Calculated properties

* potassium zirconium vanadium oxide KZrVO5 (No. 15): r2SCAN mean atomic volume 15 Å^3/atom
* Cs2PaIBr5 (No. 107): r²SCAN+rVV10 mean atomic volume 39 Å^3/atom
* gadolinium neptunium oxide GdNpO4 (No. 123): r2SCAN mean atomic volume 13 Å^3/atom
* IrPtSn2 (Pmma): r2SCAN mean atomic volume 20 Å^3/atom